Compound; Space group; System; Functional; Result
Al₂Ga₂InSb₅; Imm2, #44; -; DFT (PBEsol); longest Al bond length in the first coordination shell 2.676 Å
InAl3P2As2; Pmm2; -; r2SCAN meta-GGA; longest Al bond length in the first coordination shell 2.456 Å
VAlAs₂I₂; Amm2, #38; ε_[100] = +1.5%, uniaxial; PBE+D3(BJ); "longest Al bond length in the first coordination shell 2.550 Å; mean strain normal to the load axis -0.012 %"
Al₇GaN₈; Cm, #8; at 5 GPa; DFT (PBEsol); "longest Al bond length in the first coordination shell 1.895 Å; dilatation ΔV/V -2.352 %"
AlCu₂Ag₂; Immm, #71; under biaxial strain of -2.4% in the (100) plane; r2SCAN meta-GGA; "longest Al bond length in the first coordination shell 2.905 Å; out-of-plane strain normal to (100) 3.056 %"
Al₂GaN₃; Cm, #8; ε_[100] = +2%, uniaxial; DFT (PBE); "longest Al bond length in the first coordination shell 1.939 Å; mean strain normal to the load axis -0.466 %"
Al₄W; Cm, #8; ε_[001] = +0.5%, uniaxial; r2SCAN meta-GGA; longest Al bond length in the first coordination shell 3.328 Å
AlB₂N₂P; Imm2, #44; under biaxial strain of -3.6% in the (001) plane; DFT (PBEsol); "longest Al bond length in the first coordination shell 1.856 Å; out-of-plane strain normal to (001) 1.213 %"